Calculated properties

At the DFT-r2SCAN level, an O atom (bonded to 3 In; 3.06 Å from the defect) at an O vacancy (charge 0; the missing O was bonded to 4 In; nearest metals In at 1.9 Å, In at 2.0 Å, In at 2.6 Å, In at 2.6 Å and In at 3.6 Å) in amorphous multicomponent oxide with In, Ga and Zn cations in a mole ratio of 3:1:1 (remark: not checked against measurements; a learned potential made the glass; with the core hole its sign may differ) shows an initial-state O 1s core-level binding energy shift relative to the O average in the defect-free film of 0.09 eV and an initial-state ΔBE(O 1s) vs. the same atom without the defect of 0.20 eV.

At the rev-vdW-DF2 level, CCHCHCO(a) → CCCHCO(a) + H(a) on the W(110) facet (remark: this method missed its lab check) shows a forward barrier E_a,fwd, referenced to the adsorbed reactant of 1.19 eV.